{"formula": "reactant complex of the gas-phase protolysis ScCp2Cl + HCOOH → Sc(HCOO)CpCl + CpH", "case": "spin singlet", "xc": "ωB97X-D3(BJ)", "distance between the Sc and C atoms whose bond is broken in the reaction [Å]": 2.45, "Mayer bond order (MBO) of the Sc–C bond cleaved during the reaction": 1.86, "distance between the H and O atoms whose bond is broken in the reaction [Å]": 1.02, "Mayer bond order (MBO) of the H–O bond cleaved during the reaction": 0.81, "separation of the scandium and oxygen atoms between which the reaction forms a bond [Å]": 2.22, "Mayer bond order of the new Sc–O bond made by the reaction": 0.32}